Calculated properties

[rSCAN] intermetallic NbTi2Al6 [C222]: near-Fermi-level density of states (DOS, window half-width ≈ 0.2 eV) = 0.991 states/eV per atom